We ran PBEsol ΔSCF on r2SCAN+rVV10 geometries on a C atom (bonded to 3 H and Si; one of 2 alike) of intact adsorbed SiMe2(NMe2)2 on bare TiN(100) surface (coverage 0.86 per nm²) (remark: its lab check passed, but had no case like this; the hole is probably overscreened in this small cell) and found that its core-level C 1s binding energy (from the Fermi level, calibrated to one measured line) is 285.77 eV.
When gaseous RhClBr (name: bromochlororhodium) is calculated with B2GP-PLYP-D3(BJ)//ωB97X-D3(BJ) (remark: not checked against measurements), the vertical ionization energy is 9.90 eV, the vertical electron affinity is 3.42 eV, the adiabatic electron affinity is 3.53 eV and the anion vertical detachment energy is 3.65 eV.